Simulation summary

Ti<sub>2</sub>AlN (space group P6<sub>3</sub>/mmc), orientation-averaged, single crystal, diffuse surface scattering (p = 0) by r²SCAN + a Boltzmann size-effect model (remark: not checked against measurements; its bulk resistivity comes from a calculation that missed its lab check) => resistivity of a 5 nm wide square wire at 295 K 46.3 uOhm cm, resistivity of a 10 nm wide square wire at 295 K 32.0 uOhm cm, resistivity of a 20 nm wide square wire at 295 K 24.9 uOhm cm, resistivity of a 50 nm wide square wire at 295 K 20.8 uOhm cm
SiO2 on Si0.75Ge0.25(110) strained to Si, Si dangling bond (backed by three Si, a centre of the Pb family) near the interface, 0.9 Å into the Si0.75Ge0.25 from interface 1, total charge +1, reaction: Si-H + H on an anion → bare Si + H2 by r²SCAN + harmonic transition-state theory (remark: one path at one site in one model; only H's modes are counted; no tunnelling; the same calculation in HSE06 missed its lab check) => k<sub>H</sub>/k<sub>D</sub> for the forward reaction at 125 °C 4.6, k<sub>H</sub>/k<sub>D</sub> for the forward reaction at 400 °C 2.7, H/D KIE for the reverse step at 125 °C 2.1, H/D KIE for the reverse step at 400 °C 2.0
F interstitial in 2:1:2 (In:Ga:Zn) amorphous In-Ga-Zn oxide, fluoride site at q = -1, bond lengths F–Zn 1.95 Å and F–In 2.09 Å, E<sub>F</sub> at the CBM, referenced to ½F<sub>2</sub> by DFT-HSE06 (remark: a learned potential made the glass; not checked against measurements; one site in one model) => E<sub>f</sub> (q = -1) -2.46 eV
regular Si-O bond near the interface of HfO2/SiO2 on Si0.75Ge0.25(001) strained to Si, 0.5 Å into the amorphous SiO2 from interface 1, the upper (001) face of Si0.75Ge0.25 against SiO2, total charge 0, reaction: Si-O + NH3 → Si-NH2 + H-O by r²SCAN+rVV10 (remark: one path at one site in one model; not checked against measurements) => forward reaction barrier 3.11 eV
aqueous-phase ligand exchange equilibrium [Au(NH<sub>3</sub>)(H<sub>2</sub>O)<sub>3</sub>]³⁺ + NH<sub>3</sub> ⇄ [Au(NH<sub>3</sub>)<sub>2</sub>(H<sub>2</sub>O)<sub>2</sub>]³⁺ + H<sub>2</sub>O by r²SCAN-D4/SMD//B3LYP-D4 with 12 explicit outer waters (remark: the same calculation in ωB97M-V/SMD missed its lab check; the method's mean absolute error on like measurements is 1.9 log units; a structure keeps a stray imaginary mode) => log10 of the association constant at 25 °C 10.1
monoclinic hafnium oxide, Al–F complex (Al<sub>Hf</sub>–F<sub>i</sub>), charge -1, spin 1/2, about C1 symmetry, nucleus: O with 1 O at 2.07 Å, 3 Hf at 2.19 to 2.24 Å and 1 F at 2.36 Å, part of the defect and with the most spin by PBEsol on HSE06 geometries (remark: this charge is never the stable one) => isotropic ¹⁷O hyperfine constant A<sub>iso</sub> -36.2 MHz, ¹⁷O dipolar hyperfine coupling T (A∥ = a<sub>iso</sub> + 2T) -83.6 MHz, electric quadrupole interaction constant eQV_zz/h of O-17 -7.41 MHz, net spin within the atom's Voronoi cell 0.534 electrons
Ruddlesden-Popper Sr3Sn2O7, stress-free, space group Cmc21, the ideal Ruddlesden-Popper cell's axes a ≤ b, single domain at 0 K and fixed strain by DFT (LDA) (remark: not checked against measurements) => static relative permittivity along the a axis 16.7, total (electronic + ionic) dielectric constant along b 16.7, static permittivity ε<sub>c</sub> 12.6
a-InGaZnO<sub>4</sub> (cooling rate 270 K/ps), Ga atom (bonded to 4 O; 3.81 Å from the defect) at interstitial H (charge -1; as a hydroxyl; nearest metals Ga at 2.5 Å, Zn at 2.6 Å, Zn at 2.7 Å, In at 2.7 Å and Zn at 2.8 Å) by DFT-r2SCAN (remark: such values missed their lab check; a learned potential made the glass; it may ionize in a larger cell; metals trap two of the electrons, and in HSE06 such forms are almost never as stable as charge +1; includes a lasting rearrangement of the glass) => ⁷¹Ga quadrupole coupling constant (C_Q) 22.1 MHz, quadrupole asymmetry parameter η 0.24
CaNiGe (space group P4/nmm), DFT-r2SCAN optimised crystal structure by r²SCAN + Boltzmann transport with a constant relaxation time (remark: this method missed its lab check on Hall coefficients for a constant mean free path; so anisotropic that a polycrystal's value can lie far from the mean) => ordinary Hall effect (OHE) coefficient in a weak a-axis magnetic field at 295 K (negative for electrons) 2.11 ×10⁻¹⁰ m³/C, ordinary weak-field Hall coefficient at 295 K with the field along the c axis (negative for electron-like carriers) 2.00 ×10⁻¹⁰ m³/C, ordinary R<sub>H</sub> at 295 K (low-field limit, directional average, negative if electron-like) 2.07 ×10⁻¹⁰ m³/C
gas-phase reaction MoOF4 + SiH(OSiH3)3 → Mo(Si(OSiH3)3)(OH)F4, second reactant: a molecular model of a hydride; surface modeled: silica by r²SCAN-D4//ωB97X-D3(BJ) (remark: not checked against measurements) => ΔH‡ (298 K, singlet path, vs. separated reactants) 201.0 kJ/mol
TaI<sub>3</sub> adsorbed on the Al-terminated Al<sub>3</sub>Ta(110) surface by rev-vdW-DF2 => change in zero-point vibrational energy (ZPVE) upon adsorption 0.02 eV, net QTAIM charge on the adsorbate -1.19 e, ΔΦ upon adsorption (1 adsorbate per 1.4 nm²) 0.55 eV, highest unscaled harmonic adsorbate frequency ω<sub>max</sub> 162 cm^-1
bare Mo(110), ordered monolayer of the carboxylic acid C19H38O2 (R-COOH → RCOO* + ½ H2, R = octadecyl), 4.09 molecules per nm², 2 per cell by optB88-vdW on rev-vdW-DF2 geometries (remark: this kind of calculation missed its lab check; such changes were mostly too negative; noisy by about 0.05 eV; a carboxylate has bent over, and binds through its carbon too) => work function difference (coated minus uncoated) -0.83 eV
Al<sub>0.75</sub>Sc<sub>0.25</sub>N (wurtzite), Si content 18.8% of cation sites, compensating cation vacancies 6.25% of cation sites, zero stress, one Al<sub>24</sub>Sc<sub>12</sub>Si<sub>9</sub>N<sub>48</sub> special quasirandom structure (SQS) by DFT-HSE06 => stiffened longitudinal acoustic velocity along c 8.75 km s⁻¹
amorphous mixed oxide of indium, gallium and zinc in the atomic proportions 2:1:1, O atom (bonded to 3 In; 2.82 Å from the defect) at an O vacancy holding one H (charge -1; as H on metal; the missing O was bonded to 3 In and 1 Zn; nearest metals In at 2.0 Å, In at 2.1 Å, Zn at 2.3 Å, In at 2.5 Å and Zn at 3.3 Å) by LAK on r²SCAN geometries (remark: such values missed their lab check; a learned potential made the glass; it may ionize in a larger cell; metals trap two of the electrons, and in HSE06 such forms are almost never as stable as charge +1; includes a lasting rearrangement of the glass) => ¹⁷O quadrupole coupling C_Q (eQV_zz/h) 4.94 MHz
Cl on O's site in amorphous In-Ga oxide (In:Ga = 1:5), at an O site originally bonded to Ga at 1.85 Å, Ga at 1.86 Å, In at 2.18 Å, Fermi level at the conduction band minimum, against ½Cl2 and ½O2 by DFT-HSE06 (remark: a learned potential made the glass; not checked against measurements; one site in one model; includes a lasting rearrangement of the glass) => E<sub>f</sub> (q = -1) 3.48 eV
zincblende boron phosphide, Be substituting for B by DFT-r2SCAN => number of unpaired electrons in the 0 charge state 1, number of unpaired electrons in the -1 charge state 0.0, Be site-projected magnetic moment inside the PAW augmentation sphere, defect charge 0 0.04 μ_B
H atom at an interstitial site inside a suspended 1T-ZrS<sub>2</sub> monolayer by DFT-HSE06 (remark: depends on the cell's size; the same atoms are lower as another defect; not checked against measurements) => binding energy of the free neutral atom to the sheet (positive if bound) 0.46 eV
silicon, substitutional Y, charge 0, spin 1/2, about C1 symmetry, nucleus: Si with 4 Si at 2.35 to 2.36 Å, 5.32 Å from the atom with the most spin by DFT-HSE06 (remark: sensitive to the k-mesh; the isotropic part lacks core polarization) => ²⁹Si isotropic hf coupling (A<sub>xx</sub> + A<sub>yy</sub> + A<sub>zz</sub>)/3 -29.9 MHz, anisotropic ²⁹Si hyperfine constant b (A∥ = a + 2b) -3.76 MHz
P42/nmc-phase ZrO<sub>2</sub> with 3.12% O-site vacancies left uncompensated, epitaxially matched to polar-phase (111) at +2% in-plane biaxial strain, oriented to minimize its own energy, Zr<sub>32</sub>O<sub>62</sub> cell by r²SCAN+rVV10 => average volume per cation 34.13 Å3, mean of the two in-plane normal stresses (positive in tension) 4.2 GPa
neutral Cl atom interacting with a neutral Rb atom in vacuum, lowest-lying state found, central collision (b = 0), energy in the centre-of-mass frame by scalar-relativistic MP2 (remark: not checked against measurements) => distance of closest approach at 1000 eV 0.534 Å
bare WC(0001), ending in W, bis(ethylcyclopentadienyl)ruthenium adsorbed on a full inhibitor layer of aniline (bound by aniline → C6H6N* + ½ H2; 3.4 per nm²), less one molecule per cell,, 0.88 nm² periodic slab model by transition-state theory on r²SCAN+rVV10 (remark: not checked against measurements; crowded by its periodic images; with estimated vibrations) => E<sub>a</sub>(molecular desorption, 250 °C) in the Arrhenius rate law 1.19 eV, log10(A<sub>des</sub> / s⁻¹) for molecular desorption at 250 °C 18.2, log10 of the rate coefficient for molecular desorption in s⁻¹ at 150 °C 4.0, log10 of the rate coefficient for molecular desorption in s⁻¹ at 250 °C 6.8, log10 of the rate coefficient for molecular desorption in s⁻¹ at 350 °C 8.6
loss of one H atom from adsorbed SiHF to the W(110) surface, leaving SiF* and H* by rev-vdW-DF2 (remark: not checked against measurements) => energy of reaction with all species adsorbed separately -0.46 eV
amorphous ternary oxide containing indium and zinc in a mole ratio of 1 to 3, Zn atom (bonded to 4 O at 1.93 to 2.34 Å), non-defective cell, melt-quench realization 2 by LAK on r²SCAN geometries (remark: such values missed their lab check; a learned potential made the glass) => ⁶⁷Zn quadrupolar coupling constant C_Q 45.8 MHz
gas-phase dissociative ionization e⁻ + i-C3F7OCH3 → i-C3F7 + OCH3⁺ (rearranged) + 2 e⁻, parent molecule: heptafluoroisopropyl methyl ether by B2GP-PLYP-D3(BJ)//ωB97X-D3(BJ) (remark: this method's mean absolute error is over its lab check's limit) => thermochemical onset at 0 K 11.02 eV
HBr adsorbate on an ε-TaN(10-11) slab with N termination by optB88-vdW//rev-vdW-DF2 (remark: the same calculation in rev-vdW-DF2 missed its lab check) => adsorption energy, with more negative values meaning stronger binding -0.88 eV
extra Mo atom in FSG dielectric (SiOF) (7% F), in charge state 0, mean value across supercells by DFT-r2SCAN (remark: not checked against measurements; the glass is a bond-switching model; a saddle is unconfirmed) => energy barrier to migrate 10 Å from the most stable site 2.37 eV
clean Si(001)-2×1 with its outermost two layers replaced by Ge, reaction AsH3(g) → AsH2* + H* (dissociative adsorption) at the two atoms of one dimer (bare Ge and bare Ge), 2.36 nm² simulation cell by transition-state theory on rev-vdW-DF2//r²SCAN+rVV10 (remark: r2SCAN+rVV10 missed its lab check on barriers) => base-10 logarithm of the per-site rate (s⁻¹, per free site) of barrier crossing from the gas at 1 Torr and 400 °C 0.9, base-10 logarithm of the per-site rate (s⁻¹, per free site) of barrier crossing from the gas at 1 Torr and 600 °C 1.3, base-10 logarithm of the per-site rate (s⁻¹, per free site) of barrier crossing from the gas at 1 Torr and 800 °C 1.6, base-10 logarithm of the per-site rate (s⁻¹, per free site) of barrier crossing from the gas at 1 Torr and 1000 °C 1.8, log₁₀ of the first-order rate constant for reaction from the adsorbed state, in s⁻¹, at 400 °C 6.9, log₁₀ of the first-order rate constant for reaction from the adsorbed state, in s⁻¹, at 600 °C 8.2
Si–O bond cleavage in Si(OH)<sub>3</sub>-OSi(OH)<sub>3</sub> (a cluster model of SiO<sub>2</sub>) by H<sub>3</sub>PO<sub>4</sub> together with H<sub>3</sub>O⁺ in aqueous solution, 3 additional explicit water molecules, 1 M preassociated etchant, alternative associative pathway, not the lowest path found by PBE0-D3(BJ)/SMD//B3LYP-D4 (remark: this method missed its lab check) => free energy of activation ΔG<sub>act</sub> (25 °C, max. rise from reactants or any prior minimum) 65.6 kJ/mol
N vacancy near the interface of SiO<sub>2</sub> on Si<sub>3</sub>N<sub>4</sub>, 6.2 Å deep in the a-Si<sub>3</sub>N<sub>4</sub> layer measured from interface 2, bonded to 3 Si by DFT-r2SCAN (remark: one site in one model; a nearby site is lower; a lower state of another sort isn't counted; includes a wider rearrangement of the stack; not converged with the cell's size; the same calculation in HSE06 missed its lab check) => effective correlation energy U_eff at charge state +2 -0.42 eV
Σ85 (760)[001] symmetric tilt grain boundary in fcc Ir by PBEsol+SOC + Landauer transport (remark: the same calculation in r2SCAN missed its lab check; a lower structure may exist; the boundary changed form in its last relaxation) => ASR (area-specific resistance) 0.182 fΩ m², 1 − T̄ (T̄ = mean electron transmission probability) 26.0 %, area-normalized Landauer conductance 1.426 ×10¹⁵ S/m²
polar orthorhombic (Pca21) ZrO<sub>2</sub> with Gd on 12.5% of the cation sites and F on 6.25% of the anion sites, zero stress, one Zr<sub>28</sub>Gd<sub>4</sub>O<sub>60</sub>F<sub>4</sub> special quasirandom structure (SQS) by r²SCAN+rVV10 => average volume per cation 34.93 Å3, mean displacement of the anions along the polar axis from the cubic fluorite positions 0.276 Å
loss of one H atom from adsorbed CH<sub>3</sub>C(CH<sub>2</sub>)CH<sub>3</sub> to the Ru(10-15) surface, leaving CH<sub>3</sub>C(CH<sub>2</sub>)CH<sub>2</sub>* and H* by rev-vdW-DF2 (remark: this method missed its lab check) => E<sub>a</sub> from the adsorbed reactant 0.14 eV, apparent activation energy relative to the gas-phase reactant -1.66 eV